DFT results

rev-vdW-DF2 predicts that Ru(acac) adsorbed on Al-terminated RuAl(100) precovered with 7.4 Al per nm² (1.61 nm² cell, acac: acetylacetonate) (remark: the surface itself rearranges) has a shortest Ru-Al distance (adsorbate Ru, surface Al) of 2.39 Å, a shortest C-Al distance (adsorbate C, surface Al) of 2.04 Å, a shortest O-Al distance (adsorbate O, surface Al) of 1.81 Å, a r_max(C–C), adsorbate-internal bonds of 1.52 Å, a largest C-O bond length inside the adsorbate of 1.49 Å and a d_Ru–O of the adsorbed species of 2.26 Å.